First-principles data

PBEsol predicts that orthorhombic MoNi₃ (space group Pmmm) (remark: without LO-TO splitting) has a highest optical phonon frequency at Γ of 272 cm^-1. MACE-MPA-0 (machine-learned potential) gives B4NP2As (space group Cm) (remark: without LO-TO splitting) a highest optical phonon frequency at Γ of 667 cm^-1. r2SCAN+D4 gives monoclinic LaSbO₄ (space group C2/c) an electron effective mass m* of 0.46 mₑ. revTPSS predicts that hexagonal K₃AgTe (space group P6₃/m) (remark: doubtful) has an average DOS within approximately ±0.2 eV of the Fermi level of 0.406 states/eV per atom.